- orthorhombic CdZn₃STe₃ [Pmm2], point defect Vac_Te⁰ (next to 2 Cd and 2 Zn), 32-atom cell, from the pure elements: r2SCAN defect formation enthalpy ΔHf 2.11 eV
- orthorhombic Ga₄NAs₃ [Amm2], point defect Vac_As⁰ (site 2 of 2), 32-atom cell, from the pure elements: HSE06 (remark: doubtful: it includes the strain energy of another functional's geometry) defect formation enthalpy ΔHf 1.83 eV
- MgZn5SSe5 [Pm], neutral Zn vacancy (site 1 of 5), 24-atom cell, from the pure elements: PBEsol defect formation enthalpy ΔHf 3.33 eV
- monoclinic Hf₅ZrN₅ [C2/m], point defect Vac_N⁰ (site 1 of 3), 33-atom cell, from the pure elements: PET-OMat-S (machine-learned potential) defect formation enthalpy ΔHf 3.26 eV
- VSiSb [P4/nmm], neutral N interstitial, 24-atom cell, from the pure elements: PET-MAD-S 1.6 (machine-learned potential) defect formation enthalpy ΔHf 1.53 eV
- monoclinic ZrCu₆Ga₆ [C2/m], point defect Cu_Ga⁰ (site 3 of 3), 26-atom cell, from the pure elements: HSE06 (remark: doubtful: it includes the strain energy of another functional's geometry) defect formation enthalpy ΔHf 0.51 eV
- BaPdSn3 [I4mm], neutral Pd interstitial, 25-atom cell, from the pure elements: HSE06 (remark: doubtful: it includes the strain energy of another functional's geometry) defect formation enthalpy ΔHf -0.49 eV
- TaVAl [Imma], neutral Ta-on-V antisite, 36-atom cell, from the pure elements: BLYP (remark: doubtful: it includes the strain energy of another functional's geometry) defect formation enthalpy ΔHf 0.66 eV
- MgScZn3 [P21/m], neutral Sc interstitial, 40-atom cell, from the pure elements: PET-OMAD-S (machine-learned potential) defect formation enthalpy ΔHf 1.46 eV
- Sc2SbS [R3m], neutral Sc vacancy (site 2 of 2), 28-atom cell, from the pure elements: PBEsol defect formation enthalpy ΔHf 2.51 eV
- Zn4SSeTe2 [I-4], neutral Te vacancy (site 1 of 2), 32-atom cell, from the pure elements: WC (remark: doubtful: it includes the strain energy of another functional's geometry) defect formation enthalpy ΔHf 3.16 eV
- monoclinic In₄AlPSb₄ [Cm], point defect Cuᵢ⁰, 30-atom cell, from the pure elements: HSE06 (remark: doubtful: it includes the strain energy of another functional's geometry) defect formation enthalpy ΔHf 1.53 eV
- hexagonal Zr₄GaC₃ [P6₃/mmc], point defect Ga_Zr⁰ (6-fold site), 48-atom cell, from the pure elements: LDA (remark: doubtful: it includes the strain energy of another functional's geometry) defect formation enthalpy ΔHf 5.68 eV
- Mg3Ir2RhSn3 [P-62m], neutral Ir vacancy, 27-atom cell, from the pure elements: r2SCAN defect formation enthalpy ΔHf 1.41 eV
- tetragonal CsKPdH₂ [I4mm], point defect K_Cs⁰, 25-atom cell, from the pure elements: rSCAN (remark: doubtful: it includes the strain energy of another functional's geometry) defect formation enthalpy ΔHf -0.07 eV
- trigonal Ti₃Ta₃C₄Si₂ [P3̄m1], point defect Cᵢ⁰, 48-atom cell, from the pure elements: r2SCAN-L (remark: doubtful: it includes the strain energy of another functional's geometry) defect formation enthalpy ΔHf 0.38 eV
- pyrite-type CdO₂, point defect Liᵢ⁰, 24-atom cell, Cd-rich: PBEsol defect formation enthalpy ΔHf -0.83 eV
- trigonal Hf₂TaSe₃Te₃ [P3m1], point defect Se_Te⁰ (site 3 of 3), 36-atom cell, from the pure elements: HSE06+D3(BJ) (remark: doubtful: it includes the strain energy of another functional's geometry) defect formation enthalpy ΔHf -0.77 eV
- trigonal CsPbBiCl₆ [P312], point defect Clᵢ⁰, 27-atom cell, from the pure elements: LDA (remark: doubtful: it includes the strain energy of another functional's geometry) defect formation enthalpy ΔHf 0.12 eV
- triclinic Tl₂CN₂ [P1̄], point defect N_C⁰ (site 2 of 2), 30-atom cell, from the pure elements: HSE06 (remark: doubtful: it includes the strain energy of another functional's geometry) defect formation enthalpy ΔHf 2.44 eV
- rhombohedral RhPt₃Al₄ [R3], point defect Rh_Pt⁰, 32-atom cell, from the pure elements: r2SCAN defect formation enthalpy ΔHf 0.25 eV
- cubic La₆Al₂O [Fm3̄m], point defect La_Al⁰, 36-atom cell, from the pure elements: MACE-MPA-0 (machine-learned potential) defect formation enthalpy ΔHf 1.17 eV
- monoclinic RbGaP [C2/m], point defect Pᵢ⁰, 36-atom cell, from the pure elements: r2SCAN defect formation enthalpy ΔHf 1.33 eV
- Cs4Sb2O5 [Cm], neutral Sb vacancy (site 2 of 2), 44-atom cell, from the pure elements: r2SCAN defect formation enthalpy ΔHf 7.05 eV
- hexagonal Y₆Ga₂Al [P6̄2m], point defect Al_Y⁰ (11-fold site), 27-atom cell, from the pure elements: PBEsol defect formation enthalpy ΔHf 0.64 eV
- cubic RaHfO₃ [Pm3̄m], point defect Vac_Ra⁰, 35-atom cell, from the pure elements: rMS-RPBEl (remark: doubtful: it includes the strain energy of another functional's geometry) defect formation enthalpy ΔHf 8.09 eV
- trigonal TiPt₄S₃Se₇ [P3m1], point defect Se_Pt⁰ (site 1 of 4), 45-atom cell, from the pure elements: rev-vdW-DF2 (remark: doubtful: it includes the strain energy of another functional's geometry) defect formation enthalpy ΔHf 1.33 eV
- hexagonal SrPt₆Ga₄ [P6̄m2], point defect Vac_Ga⁰ (9-fold site), 33-atom cell, from the pure elements: rev-vdW-DF2 (remark: doubtful: it includes the strain energy of another functional's geometry) defect formation enthalpy ΔHf 1.46 eV
- rhombohedral Y₆ZrO₁₂ [R3̄], point defect Vac_Y⁰, 38-atom cell, from the pure elements: r2SCAN+D3(BJ) (remark: doubtful: it includes the strain energy of another functional's geometry) defect formation enthalpy ΔHf 13.17 eV
- tetragonal SrCa₆Mg₂ [P4/mmm], point defect Vac_Ca⁰ (site 2 of 3), 36-atom cell, from the pure elements: HSE06 (remark: doubtful: it includes the strain energy of another functional's geometry) defect formation enthalpy ΔHf 0.94 eV
- hexagonal Zr₆GaAl [P6̄m2], point defect Vac_Zr⁰ (site 2 of 2), 24-atom cell, from the pure elements: LDA (remark: doubtful: it includes the strain energy of another functional's geometry) defect formation enthalpy ΔHf 2.31 eV
- tetragonal NbIn [I4/mmm], point defect Nᵢ⁰, 24-atom cell, Nb-rich: mBEEF (remark: doubtful: it includes the strain energy of another functional's geometry) defect formation enthalpy ΔHf -0.73 eV